HSE06 predicts that the (001) surface of Sc5CN4 (I4/m) (6.7 Å film) (remark: doubtful: it includes the strain energy of another functional's geometry) has a surface energy σ of 1.36 J m-2.

PBEsol gives the (110) surface of CoNi2Cu2Al5 (P4mm) (4.1 Å film) a surface energy σ of 1.66 J m-2.

r2SCAN gives the (010) surface of Ti3Nb (Amm2) (7.9 Å film) a surface energy σ of 1.93 J m-2.

EAM (force field) gives the (100) face of Ni₄Cu₃ (I4/mmm) (3.7 Å thick film) a surface energy σ of 2.94 J m-2.

TM gives the (10-10) face of MgLaAg₂ (P6₃/mmc) (4.2 Å thick film) (remark: doubtful: it includes the strain energy of another functional's geometry) a surface energy σ of 1.33 J m-2.

HSE06 predicts that the (10-10) surface of Sc2SiTe (R-3m) (3.4 Å film) (remark: doubtful: it includes the strain energy of another functional's geometry) has a surface energy σ of 1.27 J m-2.

PET-MAD-S 1.6 (machine-learned potential) predicts that the (11-20) surface of Ge3Si2C (P3m1) (3.7 Å film) has a surface energy σ of 0.60 J m-2.

AM05 gives the (100) face of Pd₅Au (C2/m) (6.8 Å thick film) (remark: doubtful: it includes the strain energy of another functional's geometry) a surface energy σ of 1.68 J m-2.